First-principles data

With HSE06 ΔSCF on r2SCAN+rVV10 geometries, we obtain for a surface O atom (bonded to 3 Al, and to Ti of the adsorbate; level with the adsorbate-free surface's top heavy atom; O-Al 1.83 to 2.09 Å, O-adsorbate Ti 1.98 Å; one of 2 alike) beside intact adsorbed TiI4 on bare (0001) surface of α-Al2O3 (coverage 0.73 per nm²) (remark: its lab check passed, but had no case like this; partly dissociated, with a bond stretched by over 18%; at best metastable, as a reacted form is lower) an O 1s BE (vs. E_vac of the adsorbate-free surface, one-point calibration to experiment) of 536.17 eV and an O 1s binding energy shift relative to the substrate peak of 0.93 eV.

Calculations on an O atom (bonded to 2 H, and to Hf of the surface; donating an H bond to F) of intact adsorbed H2O on fluorinated monoclinic HfO2(-111), with 18.3 F per nm² (coverage 0.76 per nm²) with PBEsol ΔSCF on r2SCAN+rVV10 geometries (remark: its lab check passed, but had no case like this; the surface is metastable, as it has a lower form; a bond of the surface opens) yield an O 1s BE (vs. E_vac of the adsorbate-free surface, one-point calibration to experiment) of 540.71 eV and an O 1s binding energy shift relative to the substrate peak of 2.88 eV.

With HSE06 ΔSCF on r2SCAN+rVV10 geometries, we obtain for a surface O atom (bonded to Si, and to Si of the adsorbate; level with the adsorbate-free surface's top heavy atom) beside the adsorbed product of the step O-SiH(NMe2)2* + O3 → O-SiH(NMe2)(NMeCH2-OOOH)* (earlier: SiH(NMe2)3 binds at O-H and loses NMe2 as HNMe2) on hydroxylated α-cristobalite SiO2(101) (single silanols, 4.9 OH/nm²) (coverage 0.61 per nm²) (remark: its lab check passed, but had no case like this; the product may have lower forms) an O 1s BE (vs. E_vac of the adsorbate-free surface, one-point calibration to experiment) of 537.73 eV and an O 1s binding energy shift relative to the substrate peak of -0.22 eV.

With HSE06 ΔSCF on r2SCAN+rVV10 geometries, we obtain for an O atom (in ClMoO2; bonded to Mo, and to Ti of the surface) of reacted MoO2Cl2 (split into ClMoO2 (on O and Ti) and Cl (on Ti)) on bare rutile TiO2(110) (coverage 0.87 per nm²) (remark: its lab check passed, but had no case like this; other products may be lower) an O 1s BE (vs. E_vac of the adsorbate-free surface, one-point calibration to experiment) of 537.05 eV and an O 1s binding energy shift relative to the substrate peak of 0.91 eV.

Calculations on a surface O atom (bonded to 2 Zn, and to Si of the adsorbate; 1.5 Å below the adsorbate-free surface's top heavy atom) beside reacted SiHCl3 (split into Cl2HSi (on O) and Cl (on Zn)) on fluorinated wurtzite ZnO(10-10) (F coverage 11.9 nm⁻²) (coverage 0.75 per nm²) with r2SCAN ΔSCF on r2SCAN+rVV10 geometries (remark: its lab check passed, but had no case like this; the surface is metastable, as it has a lower form; other products may be lower) yield an O 1s BE (vs. E_vac of the adsorbate-free surface, one-point calibration to experiment) of 538.75 eV, an O 1s binding energy shift relative to the substrate peak of 1.58 eV, an initial-state term of ΔEB(O 1s) relative to the substrate line of 0.76 eV and a final-state component of the O 1s CLS (referenced to the substrate line) of 0.82 eV.

With PBEsol ΔSCF on r2SCAN+rVV10 geometries, we obtain for a surface O atom (bonded to H and Zr, and to Si of the adsorbate; 0.1 Å above the adsorbate-free surface's top heavy atom) beside intact adsorbed Si2H6 on hydroxylated monoclinic ZrO2(-111), with 4.5 bridging OH per nm² (coverage 0.75 per nm²) (remark: its lab check passed, but had no case like this; a bond of the surface opens) an O 1s BE (vs. E_vac of the adsorbate-free surface, one-point calibration to experiment) of 536.64 eV and an O 1s binding energy shift relative to the substrate peak of 1.81 eV.